* trigonal W3CrSi2C6 [P3m1, trigonal]: HSE06 calculated band gap 0.00 eV
* cubic Pb2AlTaO6 [Fm-3m, cubic], under an applied pressure of 3 GPa: PBEsol (remark: without LO-TO splitting) highest phonon wavenumber at q = 0 (without LO–TO splitting) 844 1/cm
* rhombohedral Ti3Ru4Al [R-3m, rhombohedral]: OFR2 D(E) averaged from about 0.2 eV below to about 0.2 eV above EF 0.549 states/eV per atom
* HfRh2Fe [P4/mmm]: HSE12 (remark: not the ground state; doubtful: the cell isn't fully relaxed) atomic volume 15.3 Å³/atom